Calculated properties

When Au2SnSe3 [Cc] is calculated with r2SCAN+rVV10, the theoretical density is 7.98 g/cm³, the decomposition energy ΔEd (compound minus competing phases) is 101 meV/atom and the atomisation energy per atom is 3.35 eV/atom.
When Ba3Sc(CO3)F7 [Cmcm] is calculated with HSE, the theoretical electronic band gap is 7.2 eV.
When a (110) slab of SrNi4Sn2 [I4/mcm] (NM calculation) is calculated with r²SCAN, the surface energy is 1.2 J m-2.
We ran r2SCAN+rVV10 on Ba2InSe4 [P21/c] and found that its shear modulus is 16 GPa and its Young's modulus (Y) is 42 GPa.
We ran PBE0 on alpha-boron trioxide [P3121] and found that its total magnetic moment per atom is 0.0 μB per atom.
When Y16MgRu15O48 [P-1] is calculated with HSE, the theoretical electronic band gap is 0.4 eV.
We ran r²SCAN on GeNb2O6 [Pnma] and found that its theoretical density is 4.77 g/cm³, its decomposition energy ΔEd (compound minus competing phases) is 88 meV/atom and its atomisation energy per atom is 6.22 eV/atom.
We ran r2SCAN, harmonic on ZnSnBi2 [I-42d] and found that its min. optical phonon freq. at Γ (DFT-r2SCAN, neg. if imag.) is 31 cm⁻¹, its largest vibrational wavenumber at the Brillouin-zone centre (r2SCAN, LO shift omitted) is 169 cm⁻¹, its lowest cell-doubling phonon frequency (r2SCAN, negative if imaginary) is 26 cm⁻¹, its max. imag. phonon freq. (r2SCAN, listed as negative, 0 if none) is 0 cm⁻¹, its maximum phonon frequency (r2SCAN) is 171 cm⁻¹ and its mean phonon wavenumber at the r²SCAN level is 102 cm⁻¹.